Calculated properties

- WGeSi (#107), tin replacing germanium, substituted fraction x = 1/9: DFT (PBEsol) ΔE_sub 1.20 eV
- NaLiSn4As4 (P2/m): PET-MAD-S 1.6 (machine-learned potential) G_VRH 18.94 GPa, polycrystalline Young's modulus (Hill) 48.62 GPa, maximum phonon frequency at Γ (simulation cell) 208.1 1/cm, enthalpy of mixing ΔH_mix from the R-3m end members NaSn2As2 and LiSn2As2 4.254 meV/atom, Poisson's ratio from the Hill-averaged bulk and shear moduli 0.284, polycrystalline longitudinal sound velocity 3.403 km s⁻¹
- LiCuIn4 (I422), (100) surface, 13.5 Å film: MACE-MPA-0 (machine-learned potential) surface formation energy 0.48 J/m^2
- CoNiSe4 (#10): PET-OMat-S (machine-learned potential) formation enthalpy -0.27 eV/atom
- Cu2InGaO4(11-20) slab (#164), t_film = 4.7 Å: DFT (PBEsol) ionization potential (IP) 4.68 eV
- Al4Sb3As (#215): PBE+D3(BJ) mean atomic volume 27.8 Å³/atom
- 3R-molybdenum diselenide (#160), sheet, 1-layer slab: DFT-LDA ionization potential (IP) 5.62 eV
- CoPd2Ni(1 1 0) slab (#25), t_film = 6.4 Å: WC average DOS within approximately ±0.2 eV of the Fermi level 1.309 states/eV per atom, spin polarization near E_F -72.43 %, maximum site-projected spin moment 2.060 μB
- Hg2ZnTe3 (#5), neutral zinc antisite on the tellurium site (4-fold site), -2% biaxial strain in the (100) plane of the ordered structure, 24-atom supercell, referenced to the pure elements: PET-MAD-S 1.6 (machine-learned potential) formation enthalpy 1.36 eV
- Ni3Fe, (111) film, approximately 8 Å thick, with Pd on the outermost Ni sites: AM05 maximum site-projected spin moment 3.029 μB
- BiSbAsPO8 (#6): DFT (PBEsol) crystallographic density D_x 5.551 g/cm^3, ⟨d_NN⟩ 1.703 angstrom, unit cell dimension a 4.761 angstrom, b-axis lattice constant 7.114 angstrom, c 5.032 angstrom, cell angle beta (conventional cell) 97.63 deg
- MoSSe (#186), sheet, 3L: SevenNet-l3i5+D3(BJ) (machine-learned potential) cleavage energy 0.54 J/m^2